With SevenNet-0 (machine-learned potential), we obtain for TiO2 (titanium(IV) oxide) [P6422] (-2% biaxial strain in the (0001) plane) an E_strained − E_unstrained of 2.580 meV atom⁻¹ and a half-trace of the in-plane stress tensor (compression negative) of -1.060 GPa.